First-principles data

Hf1 Nb1 Ta1 (P3m1) by DFT-LDA (remark: doubtful: it includes the strain energy of another functional's geometry) => formation energy from the elements 0.06 eV per atom
Al1 O6 Ru1 Sr2 (Fm3̄m) by BLYP (remark: not the ground state; doubtful: it includes the strain energy of another functional's geometry) => formation energy from the elements -2.60 eV per atom
NaAgIn2Se4 (Aem2) by PET-MAD-S 1.6 (machine-learned potential) => formation energy from the elements -0.71 eV per atom
Hf1 Mo1 Si4 Ti4 (P4/m) by MACE-MPA-0 (machine-learned potential) => formation energy from the elements -0.74 eV per atom
C26H12S8 (P-1) by vdW-DF-cx (remark: doubtful: it includes the strain energy of another functional's geometry) => formation energy from the elements 0.13 eV per atom
Ag4 C1 O6 Si1 (Pm) by WC (remark: doubtful: it includes the strain energy of another functional's geometry) => formation energy from the elements -1.02 eV per atom
PbTiP2O8 (C2/m) by MACE-MPA-0 (machine-learned potential) => formation energy from the elements -2.52 eV per atom
Mo1 Si1 Zr1 (P6̄2m) by r2SCAN meta-GGA => formation energy from the elements -0.67 eV per atom
Ag2 Cu9 Ni3 Pt1 (Cm) by r2SCAN meta-GGA (remark: doubtful) => formation energy from the elements 0.11 eV per atom
Ga4B2P5Sb (P3m1) by PET-OMat-S (machine-learned potential) => formation energy from the elements -0.08 eV per atom
As1 Cu2 Ga1 Se4 (I4̄) by PBEsol+D3 => formation energy from the elements -0.14 eV per atom
Co1 Mn1 O6 Y2 (R3̄) by WC (remark: doubtful: it includes the strain energy of another functional's geometry) => formation energy from the elements -2.64 eV per atom
cadmium monoxide (P6₃mc) by DFT-LDA (remark: doubtful: it includes the strain energy of another functional's geometry) => formation energy from the elements -1.15 eV per atom [expt.: CdO (monteponite, Fm-3m): formation enthalpy -1.34 eV/atom (298 K)]
Pd1 Sr1 Te1 (I4₁md) by PET-OMat-S (machine-learned potential) => formation energy from the elements -1.13 eV per atom
Bi1 Pd6 Ta1 (P4/mmm) by HSE06 hybrid DFT => formation energy from the elements -0.50 eV per atom
As1 Bi1 Fr3 Na2 Rb1 (P3m1) by HSE06 hybrid DFT (remark: doubtful: it includes the strain energy of another functional's geometry) => formation energy from the elements -0.33 eV per atom
Ba1 Fe1 La1 O6 Sb1 (Cm) by r2SCAN meta-GGA => formation energy from the elements -2.52 eV per atom
Ni2 Si1 Zr1 (P6₃/mmc) by r2SCAN meta-GGA => formation energy from the elements -0.77 eV per atom
Cl1 F1 Li1 (I4/mmm) by BEEF-vdW => formation energy from the elements -1.90 eV per atom
Ta2W2Ir (I4/mmm) by optB88-vdW (remark: doubtful: it includes the strain energy of another functional's geometry) => formation energy from the elements -0.23 eV per atom
In2Te3 (P3m1) by PET-MAD-S 1.6 (machine-learned potential) (remark: doubtful: it includes the strain energy of another functional's geometry) => formation energy from the elements -0.21 eV per atom [expt.: In2Te3 (cubic, F-43m): formation enthalpy -191 kJ/mol, or -0.396 eV/atom]
Cr2 Li3 Mg1 Pd18 (I4mm) by r2SCAN+rVV10 (remark: not the ground state; doubtful: it includes the strain energy of another functional's geometry) => formation energy from the elements -0.23 eV per atom
Ba4 F1 Sb1 Te2 (I4/mmm) by r2SCAN meta-GGA => formation energy from the elements -2.08 eV per atom
Co5 Ge3 (Cmmm) by r2SCAN meta-GGA (remark: doubtful) => formation energy from the elements -0.01 eV per atom